formula  case  functional  remark  result
Ti(OiPr)4 adsorbed on 4H-SiC(0001), with one H on each top Si atom  coverage 0.64 per nm², intact  RPBE-D3//r2SCAN+rVV10  not checked against measurements  adsorption energy, negative when adsorption is favourable -0.78 eV
XeF₂ adsorption complex on OH-covered amorphous SiO₂, with 4.1 OH groups/nm²  coverage 0.69 per nm², intact  r2SCAN+rVV10  this method missed its lab check; one small patch, and a learned potential made the glass; the surface is metastable, as it has a lower form; at best metastable, as a reacted form is lower in r2SCAN+rVV10  adsorption energy, negative when adsorption is favourable -0.69 eV
Ru(EtCp)2 adsorbed on hydroxylated monoclinic HfO2(-111), with 2.3 terminal OH and 2.3 bridging OH per nm²  coverage 0.76 per nm², intact  r2SCAN+rVV10  not checked against measurements  adsorption energy, negative when adsorption is favourable -1.14 eV
MeSH adsorbed on bare Co(0001)  coverage 1.19 per nm², intact  RPBE  the same calculation in r2SCAN+rVV10 missed its lab check; at best metastable, as a reacted form is lower in r2SCAN+rVV10  adsorption energy, negative when adsorption is favourable -0.41 eV
SiF₄ on Si(100)-(2×1) with each dimer atom capped by a single Cl  coverage 0.85 per nm², intact  ωB97M-V//r2SCAN+rVV10  not checked against measurements  adsorption energy, negative when adsorption is favourable -0.17 eV
CH3 adsorbed on Mo(321)  -  rev-vdW-DF2  this method missed its lab check  surface binding energy of the adsorbate, E_b (negative if bound) -2.82 eV; formation energy with CH₄(g) and H₂(g) as reference states -0.36 eV
aniline adsorbed on β-Si3N4(0001) with 6.0 F and 6.0 NH per nm²  coverage 0.67 per nm², intact  RPBE-D3//r2SCAN+rVV10  not checked against measurements  adsorption energy, negative when adsorption is favourable -0.60 eV
PCl₃ adsorbed on the hydroxylated (0001) surface of α-Al₂O₃, with 15.3 bridging OH groups per nm²  coverage 0.73 per nm², intact  r2SCAN+rVV10  not checked against measurements; at best metastable, as a reacted form is lower in r2SCAN+rVV10  adsorption energy, negative when adsorption is favourable -0.57 eV
SiCl₂ adsorbate on Rh(211)  -  r2SCAN+rVV10//rev-vdW-DF2  the same calculation in rev-vdW-DF2 missed its lab check; some starts fell apart, so it may be short-lived; the slab's lower magnetic state isn't used  surface binding energy of the adsorbate, E_b (negative if bound) -4.50 eV; formation energy (gas-phase references: HCl, SiH₄, H₂) -4.42 eV
SiMe2Cl2 adsorbed on hydroxylated anatase TiO2(001), with 4.7 terminal OH per nm²  coverage 0.78 per nm², intact  r2SCAN+rVV10  not checked against measurements; the real surface's reconstruction is left out  adsorption energy, negative when adsorption is favourable -0.85 eV
MoOCl₄ adsorbate on TiN(111) capped with a saturated NH layer in place of the next N layer  coverage 1.08 per nm², intact  vdW-DF2  not checked against measurements; an idealized termination  adsorption energy, negative when adsorption is favourable -2.50 eV
SiF₃CH₃ adsorbed on tetragonal MoSi₂(110) with mixed Mo/Si termination  -  RPBE//rev-vdW-DF2  the same calculation in rev-vdW-DF2 missed its lab check  surface binding energy of the adsorbate, E_b (negative if bound) 0.16 eV; formation energy relative to CH₄(g), SiH₄(g), HF(g) and H₂(g) -3.22 eV
O₂ on CH₂CHCH₂-precovered Ir(111) (1.9 CH₂CHCH₂/nm²)  1.03 nm² cell  optB88-vdW//rev-vdW-DF2  the same calculation in rev-vdW-DF2 missed its lab check on clean surfaces  surface binding energy of the adsorbate, E_b (negative if bound) -1.78 eV; change in adsorption energy relative to the clean surface (positive = weaker binding) -0.18 eV
H₂S adsorbed on germanium (100)-(2×1) with one OH and one H on every dimer, the OH groups lined up on the same side of the row  coverage 0.78 per nm², intact  RPBE-D3//r2SCAN+rVV10  not checked against measurements  adsorption energy, negative when adsorption is favourable -0.42 eV
RuO₃ adsorbed on the Ru(0001) surface precovered with 3.9 × 10^14 C atoms/cm²  1.02 nm² cell  r2SCAN+rVV10//rev-vdW-DF2  the same calculation in rev-vdW-DF2 missed its lab check on clean surfaces; the layer rearranges into a higher form than its reference, and a lower one may exist; an adsorbed state may be short-lived; the search may have missed a lower arrangement of the layer  surface binding energy of the adsorbate, E_b (negative if bound) -4.46 eV; change in adsorption energy relative to the clean surface (positive = weaker binding) 1.14 eV
C₂H₂_ad on the NiAl(110) facet terminated by both Al and Ni and already bearing I adatoms at an areal density of 3.2 nm⁻²  0.94 nm² cell  r2SCAN+rVV10//rev-vdW-DF2  the same calculation in rev-vdW-DF2 missed its lab check on clean surfaces  surface binding energy of the adsorbate, E_b (negative if bound) -2.58 eV; change in adsorption energy relative to the clean surface (positive = weaker binding) -0.12 eV
cyclo[C(CHCH3)CHCHCHCH] adsorbed on Ni-terminated δ-Ni2Si(100) (axes b < a < c)  -  r2SCAN+rVV10//rev-vdW-DF2  the same calculation in rev-vdW-DF2 missed its lab check  surface binding energy of the adsorbate, E_b (negative if bound) -2.99 eV; formation energy with CH₄(g) and H₂(g) as reference states 6.35 eV
SiCl₄/fluorinated w-ZnO(101̄0) (11.9 F nm⁻²)  coverage 0.75 per nm², intact  RPA+rSE@PBEsol//r2SCAN+rVV10  not checked against measurements; the surface is metastable, as it has a lower form; at best metastable, as a reacted form is lower in r2SCAN+rVV10  adsorption energy, negative when adsorption is favourable -0.48 eV
adsorption system of SiF₄ on hydroxylated ZrO₂(1̄11) (monoclinic phase), 4.5 bridging OH nm^-2  coverage 0.75 per nm², intact  rev-vdW-DF2//r2SCAN+rVV10  not checked against measurements; a bond of the surface opens  adsorption energy, negative when adsorption is favourable -2.03 eV
CH3CH(CH3)NCH2 adsorbed on Ni/Si-terminated NiSi(010) (axes b < a < c)  -  r2SCAN+rVV10//rev-vdW-DF2  the same calculation in rev-vdW-DF2 missed its lab check  surface binding energy of the adsorbate, E_b (negative if bound) -2.91 eV; formation energy (gas-phase references: CH₄, NH₃, H₂) 1.80 eV
SiBr3Cl adsorbed on Si-terminated TiSi(210) (axes b < c < a)  -  rev-vdW-DF2  this method missed its lab check  surface binding energy of the adsorbate, E_b (negative if bound) -0.76 eV; formation energy relative to HCl(g), SiH₄(g), HBr(g) and H₂(g) -3.79 eV
In(acac)3 adsorbed on bare bixbyite In2O3(111)  coverage 0.56 per nm², intact  rev-vdW-DF2//r2SCAN+rVV10  not checked against measurements; partly dissociated, with a bond stretched by over 18%  adsorption energy, negative when adsorption is favourable -2.54 eV
CH₂F₂/CoSi₂(111) adsorption system, bare substrate with Si-Co-Si trilayer termination  coverage 0.91 per nm², intact  r2SCAN+rVV10  not checked against measurements  adsorption energy, negative when adsorption is favourable -0.21 eV
BuNH2 adsorbed on bare RuO2(110)  coverage 0.85 per nm², intact  r2SCAN+rVV10  this method missed its lab check; the slab's magnetism is unchecked; the slab's magnetism is probably much exaggerated  adsorption energy, negative when adsorption is favourable -2.64 eV